{"formula": "MoCrAs₃P", "sg": "Cm", "xc": "rMS-RPBEl", "remark": "doubtful: it includes the strain energy of another functional's geometry", "mixing enthalpy with respect to Cm MoCrAs₄ and Cm MoCrP₄ [meV/atom]": -7.572}